formula & symmetry & case & theory & remark & result \\
\hline
AuGaAl & R-3m, no. 166 & - & PBEsol & - & lattice constant a 4.270 Å; lattice constant c 20.92 Å; density 8.855 g/cm³; mean distance to the nearest neighbour 2.598 Å; shortest distance between two atoms 2.580 Å \\
ordered Ta₀.₅Nb₀.₅Co₃ & P-6m2, no. 187 & neutral vacancy on the Co sublattice (VCo) (site 2 of 2), 24-atom cell, from the pure elements & r²SCAN+rVV10 & - & formation energy 2.0 eV \\
SrCa₂PbO & P4/mmm, no. 123 & - & PBEsol & doubtful & shear modulus (Hill average) 43.62 GPa; Young's modulus (Hill average) 102.7 GPa; Poisson's ratio (Hill average) 0.177; longitudinal speed of sound in a polycrystal 4.519 km/s; transverse speed of sound in a polycrystal 2.830 km/s; elastic Debye temperature 322.4 K \\
ordered In₀.₅Ga₀.₅AlO₃ & R3, no. 146 & neutral vacancy on the In sublattice (VIn), 40-atom cell & WC & - & net spin moment of the cell 3 μB; largest spin moment on one atom 0.303 μB \\
VN(110) surface & F-43m, no. 216 & 7.7 Å film & LDA & - & mean distance to the nearest neighbour 1.825 Å; distance between the film's outermost nuclei 6.505 Å; shortest distance between two atoms 1.785 Å \\
ordered MoSe₁.₂₅S₀.₇₅ & Cm, no. 8 & isolated sheet, 1 layer & PBE+D3(BJ) & - & cleavage energy 0.5 J/m2 \\
ordered CdSe₀.₅S₀.₅(100) surface & Pmn2₁, no. 31 & 8.6 Å film & HSE06@PBE & - & ionization energy 6.5 eV \\
ThGaSi & I-4m2 & neutral Si-on-Ga antisite, 30-atom cell & PBEsol & - & density of states within about 0.4 eV of the Fermi level 0.662 states/eV per atom \\
MoCo₃(111) surface & Pm-3m, no. 221 & 6.1 Å film & PBE & doubtful: it includes the strain energy of another functional's geometry & surface energy 2.5 J/m2 \\
ordered Sr₀.₅Ca₀.₅Te(110) surface & P4/mmm, no. 123 & 9.7 Å film & PBEsol & - & surface energy 0.3 J/m2 \\
rock salt ZrN(110) surface & - & 9.7 Å film & LDA (VWN) & doubtful: it includes the strain energy of another functional's geometry & surface energy 3.0 J/m2 \\
antifluorite Na₂S(110) surface & Fm-3m, no. 225 & 11.6 Å film & revPBE+D3 & doubtful: it includes the strain energy of another functional's geometry & surface energy 0.6 J/m2 \\